Calculated properties

Ti4C2Bi2O (space group P-3m1) / r2SCAN / ρ 7.69 g/cm³ / energy relative to competing phases 47 meV atom⁻¹ / E_coh 5.73 eV atom⁻¹ / Fermi-level density of states 0.42 per eV per atom
In2YSbO7 (space group Cmcm) / r2SCAN / magnetization M 0.00 μB per atom
Co7Ge2 (space group C2/m) / r2SCAN / magnetization M 1.20 μB per atom
CsSiAsTe (space group P-43m), (100) facet / r2SCAN / ionization potential 3.63 eV